Calculated properties

Cs4RbTl3Ni8Cr12O48 in R3; r2SCAN+U; shear modulus G 36 GPa; modulus of elasticity in tension 89 GPa
Hf4CN3 in P-3m1; r2SCAN meta-GGA; shear modulus G 167 GPa; modulus of elasticity in tension 412 GPa
tetragonal MgRu2B2 in P4/mbm, #127; DFT (PBEsol); shear modulus G 108 GPa; modulus of elasticity in tension 281 GPa
Nb9O8N in P4/mmm; r2SCAN meta-GGA; shear modulus G 159 GPa; modulus of elasticity in tension 396 GPa
tetragonal Be4Sb2SiTe3 in I-4m2, #119; r2SCAN meta-GGA; shear modulus G 43 GPa; modulus of elasticity in tension 105 GPa
Ag2MgSnTe4 in I-4; r2SCAN+rVV10; shear modulus G 13 GPa; modulus of elasticity in tension 34 GPa
orthorhombic Y2GaSbO7 in Imma, #74; r2SCAN meta-GGA; shear modulus G 104 GPa; modulus of elasticity in tension 265 GPa
tetragonal K4PbGe3 in P-4b2, #117; r2SCAN meta-GGA; shear modulus G 9 GPa; modulus of elasticity in tension 23 GPa
monoclinic TiSb2O5 in C2/c, #15; r2SCAN+rVV10; shear modulus G 28 GPa; modulus of elasticity in tension 69 GPa
orthorhombic MgNi3B2 in Cccm, #66; r2SCAN meta-GGA; shear modulus G 110 GPa; modulus of elasticity in tension 280 GPa
hexagonal KNbS2 in P63/mmc, #194; r2SCAN meta-GGA; shear modulus G 49 GPa; modulus of elasticity in tension 122 GPa
orthorhombic ordered In0.5Ga0.5As in Pna21, #33; r2SCAN+rVV10; shear modulus G 36 GPa; modulus of elasticity in tension 92 GPa